Computed values

Crystal & System & Functional & Remark & Result \\
\hline
SiH$_{3}$Cl* dissociation to SiH$_{2}$Cl* + H* on the (10$\bar{1}$2) face of Si-terminated NbSi$_{2}$ carrying 7.8 CH$_{3}$O per nm² & simulation cell of 1.53 nm² in the surface plane & rev-vdW-DF2 & not checked against measurements; the surface itself rearranges; an adsorbed state may be short-lived; it may split as it lands & reaction energy for separately adsorbed reactants and products 0.01 eV \\
F impurity at the Sigma 3 (112) symmetric tilt boundary about [1$\bar{1}$0] in bcc Ta & one impurity atom per 0.80 nm² & RPBE & the same calculation in r2SCAN missed its lab check & min E$_{seg}$ vs. interstitial solute in bulk Ta (E$_{seg}$ < 0: segregation favored) -0.26 eV \\